DFT-PBEsol run on Hg2 Mg1 Te5 Zn2 [R3m], R3m-type order, 36% pairs of dissimilar atoms finished: E − E(R3m order, 43% unlike pairs) = 0.111 meV per atom